- Sb6Te13 (P-3m1), element: Te: r2SCAN avg. screening shift (Te 3d5/2) 0.15 eV